Calculated properties

formula  symmetry  method  ΔH$_{f}$ [eV atom⁻¹]
NiPd2O3  Pmm2  r2SCAN+U  -0.76